Calculated properties

DFT (r2SCAN) run on zinc-blende InP (F-43m), H on P's site, charge +2, H relaxed off the site finished: off-centre shift of hydrogen relative to the lattice site = 0.92 angstrom
DFT (r2SCAN) run on zinc-blende InAs (F-43m), H on As's site, charge +2, H relaxed off the site, like an interstitial beside a vacancy finished: off-centre shift of hydrogen relative to the lattice site = 1.03 angstrom
DFT (r2SCAN) run on c-boron nitride, H at the N position, charge state +2 finished: off-centre shift of hydrogen relative to the lattice site = 0.23 angstrom
DFT (r2SCAN) run on wurtzite AlN (P63mc), H on N's site, charge +2 finished: off-centre shift of hydrogen relative to the lattice site = 0.20 angstrom